First-principles data

| Crystal | Space group | System | Functional | Remark | Result |
|---|---|---|---|---|---|
| tetragonal B2 C1 La1 Rh2 | I4/mmm | La-site Lu (LuLa), 1 in every 5 substituted | DFT-PBEsol | - | N(E) within ~0.4 eV of E_F 0.357 states/eV per atom |
| HfScSiGe | Pmn21 | - | DFT (LDA) | - | N(E) within ~0.4 eV of E_F 0.473 states/eV per atom |
| S3 Se1 W1 Zr1 | - | 2D form | DFT-PBE | - | N(E) within ~0.4 eV of E_F 0.489 states/eV per atom |
| rhombohedral Si2 Sr1 | R-3m | neutral vacancy on the Si sublattice (VSi), 36-atom supercell | DFT (r2SCAN) | - | N(E) within ~0.4 eV of E_F 0.246 states/eV per atom |
| In3Al3N4P2 | P3m1 | - | rSCAN | - | N(E) within ~0.4 eV of E_F 0.064 states/eV per atom |
| rhombohedral Hf1 N2 Zr1 | R-3m | - | r²SCAN+rVV10 | - | N(E) within ~0.4 eV of E_F 0.306 states/eV per atom |
| L12 Ni3Pt | Pm-3m | neutral Ni vacancy, 32-atom cell | DFT-PBE | - | N(E) within ~0.4 eV of E_F 1.517 states/eV per atom; spin polarization ratio near the Fermi energy -54.72 %; total spin moment per cell 19.02 μB; maximum local spin moment 0.845 μB |
| orthorhombic Pb1 Pd1 Sr4 | Pmn21 | - | DFT (r2SCAN) | - | N(E) within ~0.4 eV of E_F 0.522 states/eV per atom |
| tetragonal Rh1 Y2 Zn1 | P4/mmm | - | DFT-PBE | - | N(E) within ~0.4 eV of E_F 0.692 states/eV per atom |
| trigonal B1 In1 P2 | P3m1 | - | DFT-PBEsol | doubtful: the average over energy may be far from the value at the Fermi level itself, and can even change the other way | N(E) within ~0.4 eV of E_F 0.152 states/eV per atom |
| γ-brass Au5Cd8 | - | neutral Au interstitial (Au_i), 26-atom supercell | PBE+D3(BJ) | doubtful | N(E) within ~0.4 eV of E_F 0.223 states/eV per atom |
| monoclinic Ba4 Ge3 Si5 | C2 | - | DFT-PBE | - | N(E) within ~0.4 eV of E_F 0.318 states/eV per atom |